DFT results

Li2SnGeO4 (#8) by GGA-PBEsol (remark: doubtful) -> hole mass (harmonic mean over directions) 1.200 m_e
WAl5 (#155), biaxially strained by +1% in the (10-10) plane by r²SCAN -> volume 15 Å³/atom